Computed values

ordered PbZr0.5Ti0.5O3 [R3m], W dopant on a Pb site, on the 3a site with 9 O neighbours at a mean 2.77 Å
functional: DFT (r2SCAN)
nearest-neighbour W–O distance, charge state +4: 1.71 Å
W off-site displacement, q = +4: 1.03 Å
nearest-neighbour W–O distance, charge state +3: 1.77 Å
W off-site displacement, q = +3: 0.99 Å
nearest-neighbour W–O distance, charge state +2: 1.99 Å
W off-site displacement, q = +2: 0.82 Å

HfZrO4 [Cmmm], W on Zr's site
functional: DD-RSH-CAM
remark: this charge state isn't settled
nearest-neighbour W–O distance, charge state -1: 2.13 Å
W off-site displacement, q = -1: 0.00 Å
nearest-neighbour W–O distance, charge state -2: 2.10 Å
W off-site displacement, q = -2: 0.11 Å